{"compound": "LaY2", "space_group": "C2/m", "method": "r2SCAN meta-GGA", "electrons outside the atoms per formula unit": 0.21}